Q: What does r2SCAN give for Sc$_{7}$As$_{3}$Se in P3m1?
A: The calculated energy gap is 0.00 eV.

Task: estimate the r2SCAN+rVV10 result for Ga$_{9}$K$_{7}$S$_{16}$ in P$\bar{1}$.
Answer: calculated energy gap 2.95 eV

Q: What does HSE06 give for In$_{4}$GeS$_{4}$ in Pa$\bar{3}$?
A: The calculated energy gap is 2.02 eV.

Q: What does HSE06 give for H$_{2}$Si$_{4}$C$_{4}$O in R$\bar{3}$m?
A: The calculated energy gap is 4.17 eV.

Experimentally, Nd2O3 (C-form, Ia-3) has an optical gap of 4.0 eV (film, 298 K, UV absorption edge).
Task: estimate the r2SCAN0 result for Nd2O3 in Ia-3 (remark: 4f levels left out).
Answer: calculated energy gap 6.13 eV

Task: estimate the HSE06 result for SnHgAg$_{2}$SeS$_{3}$ in Cm.
Answer: calculated energy gap 0.80 eV

Task: estimate the HSEsol result for SnZn$_{15}$SrGe$_{15}$Sb$_{32}$ in P$\bar{4}$.
Answer: calculated energy gap 0.00 eV

Q: What does HSEsol give for InMg$_{8}$Ag$_{15}$Ge$_{8}$Se$_{32}$ in P2?
A: The calculated energy gap is 0.87 eV.

Task: estimate the HSE06 result for TaErCa$_{2}$O$_{6}$ in P2$_{1}$/c (remark: 4f levels left out).
Answer: calculated energy gap 5.74 eV

Task: estimate the HSE06 result for arsenopyrite-type IrN$_{2}$.
Answer: calculated energy gap 1.18 eV

Task: estimate the HSE06 result for Be$_{2}$ZnTe$_{3}$ in Cc.
Answer: calculated energy gap 2.74 eV

Q: What does HSE06 give for ordered CdSe$_{0.5}$S$_{0.5}$ in I4$_{1}$/amd?
A: The calculated energy gap is 0.65 eV.

Q: What does HSE06 give for GaCsSe$_{2}$-mC64 in C2/c?
A: The calculated energy gap is 2.86 eV.

Q: What does DD-RSH-CAM with spin-orbit coupling give for CaTeO$_{4}$ in P2/c?
A: The calculated energy gap is 5.65 eV.

Q: What does r2SCAN+rVV10 give for ScSb3Te6 in R-3m?
A: The calculated energy gap is 0.70 eV.

Q: What does GW (G0W0 from r2SCAN) give for C16H17O2N in P21?
A: The calculated energy gap is 6.17 eV.